First-principles data

thermal ALD of Rh on Rh(111) from Rh(EtCp)(chd), then chd, doses: 10 Pa for 2 s then 100 Pa for 10 s, with 5 s purges, chd: 1,3-cyclohexadiene | a mean-field microkinetic model on RPBE//rev-vdW-DF2 (worse than guessing on published processes) (remark: this model missed its lab check; the model has no sink for the precursor's carbon, so any that stays limits growth; no growth of Rh; that may be false, as this functional puts deposition too far uphill) | net areal density of Rh atoms added per cycle at 100 °C: 0.00 atoms/nm² | net areal density of Rh atoms added per cycle at 200 °C: 0.00 atoms/nm² | net areal density of Rh atoms added per cycle at 300 °C: 0.00 atoms/nm² | net areal density of Rh atoms added per cycle at 400 °C: 0.00 atoms/nm²